C3Si2W(100) [I-4m2, tetragonal], 4.7 Å film by r²SCAN -> surface energy 1.90 J/m2